{"compound": "amorphous InGaZnO4 with a low mass density of 5.24 g cm⁻³", "system": "O atom (bonded to 2 Ga and 1 Zn; 3.11 Å from the defect) at an O vacancy holding one H (charge -1; as H on metal; the missing O was bonded to 1 Ga and 2 Zn; nearest metals Zn at 1.3 Å, Zn at 1.6 Å, Ga at 1.7 Å, In at 3.1 Å and Zn at 3.5 Å)", "method": "HSE06 on r²SCAN geometries", "remark": "such values missed their lab check; a learned potential made the glass; metals trap two of the electrons, and in HSE06 such forms are almost never as stable as charge +1", "quadrupole coupling C_Q of ¹⁷O [MHz]": 3.87}